We ran hybrid DFT (HSE06) on monoclinic NaRbBi$_2$O$_4$ (C2) and found that its calculated direct band gap is 3.121 eV.